Within scalar-relativistic r²SCAN, the isolated neutral Rh–Ba diatomic system (lowest state identified, spin-unrestricted SCF) is found to have a 2M_S at R = 0.8 Å of 3, a 2M_S at R = 0.9 Å of 1, a 2M_S at R = 1 Å of 1, a 2M_S at R = 1.1 Å of 1, a 2M_S at R = 1.2 Å of 1 and a 2M_S at R = 1.3 Å of 1.